Computed values

r2SCAN+rVV10 run on a shorted capacitor of monoclinic (P21/c) Hf0.5Zr0.5O2 (001) between Pt(110) electrodes, 8 cation planes thick, ordered alloy, clamped to the polar phase's lattice, twofold axis a along the polar phase's long axis, fcc Pt strained to fit the film, abrupt single-domain model, at the wider of its two interfaces (remark: not checked against measurements; the electrode is strained by up to 5.7%; an electrode reconstructed) finished: number of contacts per unit area between film Hf and electrode Pt atoms = 12.6 per nm², shortest distance from a film hafnium atom to an electrode platinum atom = 2.78 angstrom, mean separation of film Hf and electrode Pt atoms in contact across the interface = 3.21 angstrom